First-principles data

When an O atom (bonded to 1 Ga and 2 Zn at 1.81 to 1.99 Å) in a-InGaZnO4 at a low density of 4.75 g/cm³ (quenched structure 6, no defects) is calculated with r²SCAN (remark: such values missed their lab check; a learned potential made the glass), the ¹⁷O quadrupolar coupling constant C_Q is 5.40 MHz and the quadrupolar asymmetry is 0.44.